Simulation summary

monoclinic La4 Ni1 Pt3 Sn2 (space group No. 8)
functional: PBEsol+DMFT
maximum long-time d-shell magnetic moment in the paramagnetic phase: 0.078 μB
maximum instantaneous local moment of a d shell: 1.002 μB
m*/m_band: 1.065

orthorhombic Co2 Fe1 Nb3 Ti6 (space group No. 65)
functional: PBEsol
average distance d_avg from Fe to the 8 nearest atoms: 2.550 Å

rhombohedral Ni3 Pt4 (space group No. 146), neutral Ni_Pt defect (site 1 of 2), 28 atoms per supercell
functional: r2SCAN
D(E) averaged from about 0.4 eV below to about 0.4 eV above E_F: 1.032 states/eV per atom
spin polarization around the Fermi energy: -56.67 %
total spin magnetic moment of the cell: 17.11 μB
highest spin moment of any atom: 0.999 μB

tetragonal Fe1 Ni1 Te8 Y10 (space group No. 83)
functional: r2SCAN
D(E) averaged from about 0.4 eV below to about 0.4 eV above E_F: 0.605 states/eV per atom

monoclinic Au4 In1 Pd1 Sn2 (space group No. 6), Sb_Sn defect (next to 6 Au, 2 In and 2 Pd), substituted fraction x = 1/8
functional: r2SCAN
D(E) averaged from about 0.4 eV below to about 0.4 eV above E_F: 0.315 states/eV per atom

orthorhombic Nb1 Se5 (space group No. 63)
functional: BEEF-vdW
remark: doubtful
D(E) averaged from about 0.4 eV below to about 0.4 eV above E_F: 0.391 states/eV per atom

trigonal Ag1 Au1 Co1 Sn2 (space group No. 156), (11-20) face, film thickness 4.3 Å
functional: HSE03
remark: doubtful: it includes the strain energy of another functional's geometry
surface energy: 0.30 J/m²

rhombohedral Pd4 Rh1 (space group No. 166), neutral V_Pd defect (next to 9 Pd and 3 Rh), 35 atoms per supercell
functional: r²SCAN+SOC
D(E) averaged from about 0.4 eV below to about 0.4 eV above E_F: 1.576 states/eV per atom

hexagonal Mn3Ge (space group No. 194), Sc_Mn defect, substituted fraction x = 1/18
functional: r2SCAN
unit-cell edge length c: 4.295 Å
average bond length at the dopant site (12 nearest neighbors): 2.741 Å
volumetric strain based on volume per atom: -3.934 %

CaPtGa2 (space group Cmcm), (001) surface, 10.4 Å film
functional: BEEF-vdW
remark: doubtful: it includes the strain energy of another functional's geometry
surface energy: 0.94 J/m²

δ′-NbN, Ba_Nb defect, substituted fraction x = 1/24
functional: mBEEF
D(E) averaged from about 0.4 eV below to about 0.4 eV above E_F: 0.243 states/eV per atom

rhombohedral Cd7 S1 Te6 (space group No. 160), neutral V_Te defect (site 5 of 6), 42-atom supercell, referenced to the pure elements
functional: TM
remark: doubtful: it includes the strain energy of another functional's geometry
ΔE_f: 2.61 eV

monoclinic Ni1 O6 Pb1 Tl2 (space group No. 5), neutral V_O defect (site 2 of 3), 30-atom supercell, referenced to the pure elements
functional: HSE06
remark: doubtful: it includes the strain energy of another functional's geometry
ΔE_f: 0.91 eV

orthorhombic O3 Sn1 Zn1 (space group No. 30), (010) face, film thickness 7.8 Å
functional: HSE06
E_vac − E_VBM: 6.74 eV

monoclinic As3 Mg1 Sb1 Sr4 Zn1 (space group No. 8)
functional: HSE06
average distance d_avg from Sb to the 2 nearest atoms: 2.902 Å
average distance d_avg from As to the 2 nearest atoms: 2.691 Å

rhombohedral Bi6 Ca8 Sr1 (space group No. 148), (0001) face, film thickness 14.5 Å
functional: vdW-DF3-opt1
CBM depth below vacuum: 2.69 eV